Crystal & Case & Functional & Remark & Result \\
\hline
the aqueous cleavage of the Si-F bond of Si(SiH3)3-F (a cluster model of silicon after a halogen's etch) by OH⁻ & 3 further explicit waters, etchant at 1 mol/L, associative path & ωB97M-V/SMD//B3LYP-D4 & this method missed its lab check; in ωB97M-V/SMD it lies below a neighboring minimum, so is no barrier from that side & Gibbs energy of the first transition state relative to the separated reactants (Si-O forms and H transfer, 25 °C) 16.0 kJ/mol \\
oxidation of a model Si(100) site by H2O2 in water (Si-Si bond of Si(OH)F-Si, edge of a Si10 cage with H caps) & stepwise oxidation mechanism, 3 additional explicit waters, etchant concentration 1 mol/L & ωB97M-V/C-PCM//B3LYP-D4 & this method missed its lab check; in ωB97M-V/SMD it lies below a neighboring minimum, so is no barrier from that side & Gibbs energy of the first transition state relative to the separated reactants (Si-O forms and H transfer, 25 °C) 45.7 kJ/mol \\
Si–O bond cleavage in Si(OSiH3)2F-OSiH3 (a cluster model of SiO2) by OH⁻ in aqueous solution & with 3 extra explicit water molecules and 1 M etchant, via an associative route & PBE0-D3(BJ)/SMD//B3LYP-D4 & this method missed its lab check; no saddle was found, so a constrained structure stands in for it & Gibbs energy of the first transition state relative to the separated reactants (Si-O forms, 25 °C) 46.5 kJ/mol \\
aqueous-phase scission of the Si-O linkage by HF in the Si(CH3)3-OSiH3 cluster representing a low-κ SiCOH dielectric & with 3 extra explicit water molecules and 1 M etchant, via an associative route & LC-ωPBE-D3(BJ)/SMD//B3LYP-D4 & this method missed its lab check; in ωB97M-V/SMD it lies below a neighboring minimum, so is no barrier from that side & Gibbs energy of the first transition state relative to the separated reactants (Si-F forms and 2 H transfers, 25 °C) 109.8 kJ/mol; Gibbs energy of the second transition state relative to the separated reactants (Si-O breaks and 2 H transfers, 25 °C) 107.3 kJ/mol \\
SiF3-OSi(NH2)3 + OH⁻ reaction in water (Si–O cleavage, silicon oxynitride cluster model) & with 3 extra explicit water molecules and 1 M etchant, via an associative route & r2SCAN-D4/SMD//B3LYP-D4 & this method missed its lab check; no saddle was found, so a constrained structure stands in for it & Gibbs energy of the first transition state relative to the separated reactants (Si-O forms, 25 °C) 34.1 kJ/mol \\
aqueous Si(OSiH3)F2-OSiH3 + F⁻ reaction (Si–O cleavage, SiO2 cluster model) & with 3 extra explicit water molecules and 1 M etchant, via an associative route & ωB97M-V/C-PCM//B3LYP-D4 & this method missed its lab check; in ωB97M-V/SMD it lies below a neighboring minimum, so is no barrier from that side & Gibbs energy of the first transition state relative to the separated reactants (Si-F forms, 25 °C) 23.7 kJ/mol \\
the aqueous cleavage of the Si-O bond of Si(OH)3-OSi(OH)3 (a cluster model of SiO2) by acid hydrolysis with H3O⁺ & 2 further explicit waters, etchant at 1 mol/L, associative path & PBE0-D3(BJ)/SMD//B3LYP-D4 & this method missed its lab check; in ωB97M-V/SMD it lies below a neighboring minimum, so is no barrier from that side; probably too high, as the hydronium must stay beside the bond & Gibbs energy of the first transition state relative to the separated reactants (Si-O forms and H transfer, 25 °C) 77.7 kJ/mol \\
oxidation by aqueous HO2⁻ of the Si–H bond in silicon modeled as a Si(SiH3)F2–H cluster & stepwise oxidation mechanism, 3 additional explicit waters, etchant concentration 1 mol/L & ωB97M-V/SMD//B3LYP-D4 & this method missed its lab check; no saddle was found, so a constrained structure stands in for it & Gibbs energy of the first transition state relative to the separated reactants (Si-O forms, 25 °C) 16.5 kJ/mol \\
cleavage of the Ge–Ge bond in GeH(GeH3)F-GeH3 (Ge cluster model) by HF in aqueous solution & with 3 extra explicit water molecules and 1 M etchant, via an associative route & LC-ωPBE-D3(BJ)/SMD//B3LYP-D4 & this method missed its lab check; in ωB97M-V/SMD it lies below a neighboring minimum, so is no barrier from that side & Gibbs energy of the first transition state relative to the separated reactants (Ge-F forms and 2 H transfers, 25 °C) 41.9 kJ/mol; Gibbs energy of the second transition state relative to the separated reactants (Ge-Ge breaks, 25 °C) 158.5 kJ/mol; Gibbs energy of the third transition state relative to the separated reactants (2 H transfers, 25 °C) 158.9 kJ/mol \\
aqueous-phase scission of the Si–Si bond in SiH3-SiH3 (a molecular model of silicon) by NH3 & microsolvated by 3 additional H2O, c(etchant) = 1 mol/L, direct path without an adduct & ωB97M-V/C-PCM//B3LYP-D4 & this method missed its lab check; no saddle was found, so a constrained structure stands in for it & Gibbs energy of the first transition state relative to the separated reactants (Si-N forms and Si-Si breaks, 25 °C) 147.0 kJ/mol \\
breaking of the Si-N bond by NH2O⁻(aq) in SiN_x modeled as the cluster Si(NHSiH3)2F-NHSiH3 & with 3 extra explicit water molecules and 1 M etchant, via an associative route & PBE0-D3(BJ)/SMD//B3LYP-D4 & this method missed its lab check; the vibrations don't confirm a saddle & Gibbs energy of the first transition state relative to the separated reactants (Si-O forms, 25 °C) 30.7 kJ/mol \\
aqueous-phase Al–O bond scission in the Al2O3 cluster model Al(OH)2(H2O)-OAl(OH)2(H2O) by HO2⁻ without O–O cleavage in the anion & 3 additional explicit water molecules, 1 M etchant, pathway in which the metal first binds the incoming group & r2SCAN-D4/SMD//B3LYP-D4 & this method missed its lab check; in ωB97M-V/SMD it lies below a neighboring minimum, so is no barrier from that side; includes the metal's uptake of water; the metal may hold too few waters; forms with a further bridge, which can be much lower, were left out & Gibbs energy of the first transition state relative to the separated reactants (Al-O forms, 25 °C) -26.9 kJ/mol; Gibbs energy of the second transition state relative to the separated reactants (2 H transfers, 25 °C) -40.4 kJ/mol \\
neutral Si–Ge bond hydrolysis in Si(GeH3)(OH)2–GeH3 (SiGe cluster model) in water & in neat water with 3 additional explicit waters, associative route & PBE0-D3(BJ)/SMD//B3LYP-D4 & this method missed its lab check; in ωB97M-V/SMD it lies below a neighboring minimum, so is no barrier from that side & Gibbs energy of the first transition state relative to the separated reactants (Si-O forms and H transfer, 25 °C) 64.2 kJ/mol; Gibbs energy of the third transition state relative to the separated reactants (H transfer, 25 °C) 41.6 kJ/mol \\
the aqueous cleavage of the Si-Si bond of SiF3-SiH3 (a cluster model of silicon) by OH⁻ & 3 further explicit waters, etchant at 1 mol/L, associative path & ωB97M-V/C-PCM//B3LYP-D4 & this method missed its lab check; no saddle was found, so a constrained structure stands in for it & Gibbs energy of the first transition state relative to the separated reactants (Si-O forms, 25 °C) 44.5 kJ/mol \\
reaction in which H3PO4 cleaves the B–O bond of the borosilicate glass model fragment B(OH)F-OSi(OH)3 in an aqueous medium & with 3 extra explicit water molecules and 1 M etchant, via an associative route & ωB97M-V/SMD//B3LYP-D4 & this method missed its lab check; in ωB97M-V/SMD it lies below a neighboring minimum, so is no barrier from that side & Gibbs energy of the first transition state relative to the separated reactants (B-O forms and 2 H transfers, 25 °C) 24.6 kJ/mol \\
wet-chemical oxidation by aqueous HO2⁻ of the Si-Si bond of SiHF-Si on a Si(100)-like edge of a 10-atom Si cage cluster passivated with H & stepwise oxidation mechanism, 3 additional explicit waters, etchant concentration 1 mol/L & LC-ωPBE-D3(BJ)/SMD//B3LYP-D4 & this method missed its lab check; no saddle was found, so a constrained structure stands in for it & Gibbs energy of the first transition state relative to the separated reactants (Si-O forms, 25 °C) 24.9 kJ/mol \\
wet-etch step in which HF in water breaks the Si-Ge bond of the SiGe cluster model SiH(GeH3)(SiH3)-GeH3 & with 3 extra explicit water molecules and 1 M etchant, via an associative route & ωB97M-V/C-PCM//B3LYP-D4 & this method missed its lab check; in ωB97M-V/SMD it lies below a neighboring minimum, so is no barrier from that side & Gibbs energy of the first transition state relative to the separated reactants (Si-F forms and 2 H transfers, 25 °C) 93.7 kJ/mol; Gibbs energy of the third transition state relative to the separated reactants (H transfer, 25 °C) 103.3 kJ/mol \\
attack of OH⁻ on SiF3-CH(SiH3)2 (a cluster representing SiC or SiCO) with Si–C cleavage in water & with 3 extra explicit water molecules and 1 M etchant, via an associative route & ωB97M-V/SMD//B3LYP-D4 & this method missed its lab check; no saddle was found, so a constrained structure stands in for it & Gibbs energy of the first transition state relative to the separated reactants (Si-O forms, 25 °C) 37.2 kJ/mol \\
aqueous oxidation of the Si-Si bond of SiH(SiH3)2-SiH3 (a cluster model of silicon) by H2O2 with F⁻ & 3 extra explicit H2O, preassociated etchant at 1 mol/L, multistep oxidation & PBE0-D3(BJ)/SMD//B3LYP-D4 & this method missed its lab check; in ωB97M-V/SMD it lies below a neighboring minimum, so is no barrier from that side & Gibbs energy of the first transition state relative to the separated reactants (Si-O forms and 2 H transfers, 25 °C) 67.5 kJ/mol \\
the aqueous cleavage of the Ge-H bond of Ge(SiH3)2F-H (a cluster model of SiGe) by water & 3 further explicit waters, in pure water, associative path & PBE0-D3(BJ)/SMD//B3LYP-D4 & this method missed its lab check; no saddle was found, so a constrained structure stands in for it & Gibbs energy of the first transition state relative to the separated reactants (Ge-O forms, 25 °C) 27.7 kJ/mol \\
aqueous cleavage of the Si-O bond of SiH-O at a corner of the cage Si4O6, whose other corners bear H (a cluster model of hydrogen silsesquioxane) by HF2⁻ & with 3 extra explicit water molecules and 1 M etchant, via an associative route & ωB97M-V/SMD//B3LYP-D4 & this method missed its lab check; no saddle was found, so a constrained structure stands in for it & Gibbs energy of the first transition state relative to the separated reactants (Si-F forms, 25 °C) 32.5 kJ/mol \\
neutral B–N bond hydrolysis in B(OH)2–NHSiH3 (SiBN cluster model) in water & in neat water with 3 additional explicit waters, associative route & r2SCAN-D4/SMD//B3LYP-D4 & this method missed its lab check; in ωB97M-V/SMD it lies below a neighboring minimum, so is no barrier from that side & Gibbs energy of the first transition state relative to the separated reactants (B-O forms, 25 °C) 61.9 kJ/mol \\
the aqueous cleavage of the Si-O bond of Si(OH)-O at a corner of the cube Si8O12, whose other corners bear H (a cluster model of SiO2) by HF2⁻ & 3 further explicit waters, etchant at 1 mol/L, associative path & ωB97M-V/C-PCM//B3LYP-D4 & this method missed its lab check; in ωB97M-V/SMD it lies below a neighboring minimum, so is no barrier from that side & Gibbs energy of the first transition state relative to the separated reactants (Si-F forms, 25 °C) 13.3 kJ/mol \\
aqueous etch step in which water breaks the Si-H bond of SiGe (modeled as the cluster Si(GeH3)(OH)2-H) & in neat water with 3 additional explicit waters, associative route & PBE0-D3(BJ)/SMD//B3LYP-D4 & this method missed its lab check; in ωB97M-V/SMD it lies below a neighboring minimum, so is no barrier from that side & Gibbs energy of the first transition state relative to the separated reactants (Si-O forms and 2 H transfers, 25 °C) 76.3 kJ/mol \\